Simulation summary

a two-atom system of uncharged Sc and Kr in free space (zero of energy at infinitely separated atoms, lowest electronic state obtained) was studied in scalar-relativistic r2SCAN (remark: not checked against measurements), where its E_int at R = 0.25 Å equals 8169.1 eV, its E_int at R = 0.3 Å equals 5344.2 eV, its E_int at R = 0.35 Å equals 3711.2 eV, its E_int at R = 0.4 Å equals 2612.4 eV, its E_int at R = 0.45 Å equals 1837.2 eV and its E_int at R = 0.5 Å equals 1331.6 eV.

the combined attack of HF and H3O⁺ on a Si(OH)2F-OSiH3 cluster representing SiO2 with Si–O bond rupture in aqueous medium (extra explicit H2O: 3, etchant: 1 mol/L, preassociated, mechanism: associative) was studied in ωB97M-V/SMD//B3LYP-D4 (remark: this method missed its lab check), where its Δ‡G at 25 °C (greatest increase from the reactants or any preceding local minimum) equals 53.1 kJ/mol and its log10 of the reaction rate per bond in 1/s from the Eyring equation at 25 °C with the preassociated etchant complex at 1 M equals 3.5.

Within r2SCAN+rVV10//rev-vdW-DF2, the reaction C2H2* + O* → CHC* + OH* on the Ru(0001) surface (remark: the same calculation in rev-vdW-DF2 missed its lab check) is found to have an activation energy relative to the separately adsorbed reactants of 1.92 eV.

An O atom (bonded to 3 In; 2.77 Å from the defect) at an O vacancy holding one H (charge +1; as H on metal; the missing O was bonded to 2 In, 1 Ga and 1 Zn; nearest metals Ga at 1.9 Å, In at 2.4 Å, In at 2.5 Å, Zn at 2.6 Å and In at 3.4 Å) in amorphous oxide with a metal composition of In:Ga:Zn = 3:1:1 was studied in LAK on r2SCAN geometries (remark: such values missed their lab check; a learned potential made the glass), where its ¹⁷O QCC (C_Q) equals 4.47 MHz.

Within LAK on r2SCAN geometries, an O atom (bonded to 1 In, 1 Ga and 1 Zn; 2.83 Å from the defect) at an O vacancy (charge 0; the missing O was bonded to 1 Ga and 2 Zn; nearest metals Zn at 1.6 Å, Ga at 1.6 Å, Zn at 2.2 Å, Zn at 2.6 Å and Ga at 3.3 Å) in amorphous oxide with a metal composition of In:Ga:Zn = 1:3:6 (remark: such values missed their lab check; a learned potential made the glass) is found to have a ¹⁷O QCC (C_Q) of 4.32 MHz.

An Al interstitial in ZrAl (space group Cmcm, No. 63) was studied in r2SCAN + transition-state theory with r2SCAN vibrations (remark: this method missed its lab check on diffusion in compounds), where its base-10 logarithm of the a-axis defect diffusivity in cm²/s at 300 °C equals -6.3.

Within harmonic transition-state theory on r2SCAN+rVV10//rev-vdW-DF2, the reaction Rh(PF3)4* → Rh(PF3)3* + PF3* on Rh(111) (remark: the same calculation in rev-vdW-DF2 missed its lab check on barriers; a bond is so stretched that an adsorbate may be little more than its pieces; the slab's lower magnetic state isn't used) is found to have a log10 of the backward rate constant in site⁻¹ s⁻¹ at 300 °C and unit coverages of -3.0.

a Pca2_1 Hf0.5Zr0.5O2 (100) slab in vacuum (6 cation layers) (polar axis c, Hf and Zr in alternate planes, 1×2 cell, bare, doped with 1 Ge for Hf per 51 Å² cell, dopants in the middle layers) was studied in one-shot HSE06 on r2SCAN+rVV10 orbitals and geometries (remark: not checked against measurements; includes the doped film's leaving its phase), where its ΔE_sol(Ge) (rutile GeO2 in, monoclinic HfO2 out) equals -0.011 eV per Ge.

The reaction O-H* + RuCp2 → O-Ru(C5H5)* + CpH (RuCp2 = bis(cyclopentadienyl)ruthenium) on TiN(111), with a full layer of O in the places of the next N, and H on one O in three (0.93 nm² cell) was studied in RPBE//r2SCAN+rVV10 (remark: not checked against measurements), where its reaction energy to the adsorbed products, relative to the separated reactants equals 2.49 eV, its reaction energy from the separated reactants to the separated products equals 1.52 eV and its byproduct desorption energy, E_des equals -0.97 eV.

Within r2SCAN+rVV10, the band of the O-H stretch of weakly hydrogen-bonded OH bonded to two Al (mixed with the O-H stretch of hydrogen-bonded OH bonded to two Al; one mode per cell) at the reacting site before the step O-H* + O-MoF5* → (O)2MoF4* + HF (earlier: MoF6 binds at O-H and loses F as HF) on α-Al2O3(0001) (hydroxylated, bridging OH: 15.3 nm⁻²) (supercell cross-section 1.4 nm²) (remark: such values missed their lab check in r2SCAN+rVV10; rough for a hydrogen-bonded group) is found to have an anharmonic wavenumber ν̃_anh (Morse approximation) of 3606 cm⁻¹.

Within r2SCAN+rVV10, the reaction C2F3O2* + H2O → CF3COOH + OH* at a full inhibitor layer of CF3COOH (bound by CF3COOH + NH2* → C2O2F3* + NH3; 3.4 per nm²) on amorphous Si3N4 with 4.3 NH2 and 4.3 NH per 100 Å² of surface (simulation cell cross-section 1.16 nm²) (remark: this method missed its lab check on layers' densities and losses; a higher saddle may lie on the way; its edge-sharing tetrahedra may be unusually reactive; one patch of a glass that a learned potential made; the slab has a lower form) is found to have an activation energy from the adsorbed state of 0.69 eV and an energy of the transition state with respect to the separated reactants of 0.08 eV.

Within transition-state theory on RPBE//r2SCAN+rVV10, the reaction O-SiH2(NHtBu)* + H2O → O-SiH2(OH)* + tBuNH2 (co-reactant's ligand exchange; following O-H* + SiH2(NHtBu)2 → O-SiH2(NHtBu)* + tBuNH2; the grafted Si is bonded to one O of the surface) on amorphous SiO2 with 4.1 OH per nm² (1.45 nm² cell) (remark: r2SCAN+rVV10 missed its lab check on barriers; a higher saddle may lie on the way; one patch of a glass that a learned potential made) is found to have a common logarithm of the barrier-crossing frequency per free site, in s⁻¹, from the gas at 1 Torr and 100 °C of -0.2, a common logarithm of the barrier-crossing frequency per free site, in s⁻¹, from the gas at 1 Torr and 200 °C of 0.4, a common logarithm of the barrier-crossing frequency per free site, in s⁻¹, from the gas at 1 Torr and 300 °C of 0.9 and a common logarithm of the barrier-crossing frequency per free site, in s⁻¹, from the gas at 1 Torr and 400 °C of 1.2.

Within PBEsol, an epitaxial Os film lattice-matched in plane to single-layer MoS2 (remark: the same calculation in r2SCAN+rVV10 missed its lab check on wetting) is found to have an energy cost per film atom of growing monolayer 1 from strain-free bulk metal (negative when wetting is favoured) of 3.68 eV, an energy cost per atom of growing monolayer 2 from strain-free bulk metal of 0.65 eV, an energy cost per atom of growing monolayer 3 from strain-free bulk metal of 0.83 eV, a surface energy change Δγ at 1 ML, with the film metal referenced to its bulk of 6.90 J/m² and a mean adatom binding energy in the first ML, gas-phase atom reference (positive = bound) of 5.78 eV.

the gas-phase dissociation Mo(vinyl)F5 → Mo(vinyl)F4 + F was studied in ωB97M-V//ωB97X-D3(BJ) (remark: not checked against measurements), where its 0 K bond dissociation energy equals 2.99 eV.

single Sb atom on freestanding pristine monolayer 1H-WS2 (at the first-order saddle point of the penetration path) was studied in r2SCAN+rVV10, where its deformation energy of the sheet equals 9.15 eV.

An O atom (bonded to 3 In and 1 Ga at 1.91 to 2.51 Å) in a-InGaZnO4 at a low density of 5.24 g/cm³ (undefected host, quenched structure no. 2) was studied in r2SCAN with semicore states (remark: such values missed their lab check; a learned potential made the glass), where its ¹⁷O QCC (C_Q) equals 3.33 MHz.

Within harmonic transition-state theory on RPBE//rev-vdW-DF2, TaNI3_ad + H_ad → TaNI2_ad + HI_ad on TaN(10-11) (ε phase, N-terminated) (remark: the barrier may be too low, as DFT didn't follow the whole path; the saddle is mainly another motion than the bond's breaking) is found to have a log10 of the forward rate constant in s⁻¹ at 200 °C, per site at unit coverages of -9.2, a log10 of the forward rate constant in s⁻¹ at 300 °C, per site at unit coverages of -5.1, a log10 of the forward rate constant in s⁻¹ at 400 °C, per site at unit coverages of -2.3 and a log10 of the backward rate constant in site⁻¹ s⁻¹ at 300 °C and unit coverages of 7.4.

the reaction Co(CO)3(NO)* → Co(CO)3* + NO* on Co/Si-terminated CoSi(100) precovered with 6.8 Cl per nm² (1.17 nm² cell) was studied in r2SCAN+rVV10//rev-vdW-DF2 (remark: the same calculation in rev-vdW-DF2 missed its lab check on clean surfaces' barriers; the surface itself rearranges; the layer rearranges into a higher form than its reference, and a lower one may exist; the slab's lower magnetic state isn't used), where its apparent activation energy relative to the gas-phase reactant equals -0.63 eV.

Within ωB97M-V//ωB97X-D3(BJ), gaseous Al(NCO) (name: (isocyanato)aluminium) (remark: not checked against measurements; more diffuse functions might bind the anion more) is found to have an electron affinity E(optimized neutral) − E(optimized anion) of 0.10 eV and a vertical detachment energy (VDE) of the anion of 0.17 eV.

Within HISS + transition-state theory with r2SCAN prefactors, O-vacancy defect in an a-Ga-Zn-O film composition of Ga:Zn = 1:2 (atomic) (156-atom supercell, sample 1) (remark: a learned potential made the glass; not checked against measurements) is found to have a log10 D (cm²/s) at 100 °C, EF at the CBM, with trapping in charge state 0 of -31.9, a log10 D (cm²/s) at 200 °C, EF at the CBM, with trapping in charge state 0 of -25.2, a log10 D (cm²/s) at 300 °C, EF at the CBM, with trapping in charge state 0 of -20.9 and a log10 D (cm²/s) at 400 °C, EF at the CBM, with trapping in charge state 0 of -17.8.

Within PBEsol, polar orthorhombic (Pca21) Hf0.5Zr0.5O2 with Y on 12.5% of the cation sites, Ce on 6.25% of the cation sites and compensating vacancies on 3.12% of the O sites (stress-free, one quasi-random Hf13Zr13Y4Ce2O62 cell) (remark: not checked against measurements; the polar phase is strongly distorted; a more distorted form of the stress-free polar phase is lower) is found to have a one third of the trace of the optical dielectric tensor of 5.32.

Within PBE0-D3(BJ)//ωB97X-D3(BJ), the gas-phase dissociative ionization e⁻ + CuCp(PH3) → CuCp + PH3⁺ + 2 e⁻ (remark: not checked against measurements) is found to have a minimum energy thermochemically required for the reaction at 0 K of 11.55 eV.

Within rev-vdW-DF2, an adlayer of atomic Si on Si-terminated hexagonal MoSi2(10-11) (cell cross-section 1.07 nm^2) (remark: not checked against measurements; lies above a mixture of thinner and denser layers in rev-vdW-DF2) is found to have an adsorbate formation energy averaged over the layer, 13.1 nm⁻², with chemical potentials set by SiH4(g) and H2(g) of -0.13 eV.

cobalt disilicide (CoSi2) (space group Fm-3m, No. 225) (fluorite phase, relaxed tensile test along [100], constant confining pressure of 4 GPa, σ and ε referenced to the hydrostatically compressed crystal) was studied in r2SCAN (remark: run without spin, though a magnetic state lies lower at the highest stress; past the first instability in r2SCAN), where its tensile stress (true) at 15% extension equals 16.6 GPa, its tensile stress (true) at 17.5% extension equals 18.6 GPa, its tensile stress (true) at 20% extension equals 21.1 GPa, its tensile stress (true) at 22.5% extension equals 24.2 GPa, its tensile stress (true) at 25% extension equals 27.2 GPa and its tensile stress (true) at 27.5% extension equals 30.1 GPa.

Ca replacing Hf in monoclinic hafnium dioxide (μ_tot(q = -1) = 1 μB, μ_tot(q = -2) = 0 μB) was studied in HSE06 (remark: one charge is never the lowest (negative U)), where its mass-weighted atomic displacement between the relaxed -1 and -2 charge states equals 3.08 amu^½ Å and its max. atomic displacement, -1/-2 equals 0.17 Å.

bond scission in SiHCl3* yielding SiCl3* + H* on TiSi2(111) (Strukturbericht C54, Si-terminated, 8.8 preadsorbed Si* per nm²) (cell cross-section 1.36 nm^2) was studied in harmonic transition-state theory on rev-vdW-DF2 (remark: this method missed its lab check on clean surfaces' barriers), where its decadic logarithm of the forward rate coefficient in s⁻¹ at 200 °C equals 3.4, its decadic logarithm of the forward rate coefficient in s⁻¹ at 300 °C equals 4.9, its decadic logarithm of the forward rate coefficient in s⁻¹ at 400 °C equals 5.9, its log10 of the backward rate constant in site⁻¹ s⁻¹ at 300 °C and unit coverages equals 0.1 and its log10 of the reactive uptake coefficient per gas-surface collision at T = 300 °C equals -8.1.

Within r2SCAN+rVV10, the reaction B-O + NH3 → B-NH2 + H-O of one molecule with one B-O bond in borophosphosilicate glass (Si28B6P4O75, B:P:Si = 3:2:14) (min. found across such bonds) (remark: this method missed its lab check on reaction energies; the glass is a bond-switching model) is found to have an energy of the product minus that of the free molecule plus the empty glass of -0.76 eV.

the reaction Al(C2H5)* → Al* + C2H5* on Al-terminated θ-CuAl2(001) was studied in harmonic transition-state theory on RPBE//rev-vdW-DF2, where its decadic logarithm of the forward rate coefficient in s⁻¹ at 200 °C equals 7.5, its decadic logarithm of the forward rate coefficient in s⁻¹ at 300 °C equals 8.3, its decadic logarithm of the forward rate coefficient in s⁻¹ at 400 °C equals 8.8 and its log10 of the backward rate constant in site⁻¹ s⁻¹ at 300 °C and unit coverages equals 7.2.

C replacing Sb in cubic aluminum antimonide (defect charge -1, concentration 1e20 cm⁻³, carrier-phonon scattering not included) was studied in r2SCAN + T-matrix and Boltzmann transport (remark: this method missed its lab check on dopants that give free carriers; the defect's scattering is probably a little low), where its lattice thermal conductivity at room temperature with defect scattering from force-constant changes only equals 30.3 W/m·K.

H2O adsorbed on a full inhibitor layer of butanal (bound by butanal → C4H7O* + ½ H2; 4.0 per nm²) on clean W(110) surface (simulation cell cross-section 1.48 nm²) was studied in RPBE//r2SCAN+rVV10 (remark: r2SCAN+rVV10 missed its lab check on layers' densities and losses), where its non-dissociative adsorption energy (negative if bound) equals 0.15 eV.

the gas-phase DEA reaction ReCl2 + e⁻ → ReCl⁻ + Cl was studied in CCSD(T)//ωB97X-D3(BJ) (remark: not checked against measurements), where its minimum energy thermochemically required for the reaction at 0 K equals 2.70 eV.

the second intermediate in the aqueous cleavage of the Hf-O bond of Hf(OH)3-OTi(OH)3 (a cluster model of doped or mixed HfO2) by H3PO4 (3 further explicit waters, etchant at 1 mol/L, a path on which the metal first binds the new group; at this point: with the bond whole and a new group other than water on the metal) was studied in B3LYP-D4/C-PCM, where its Hf-O bond distance (bond to the leaving group) equals 2.174 Å.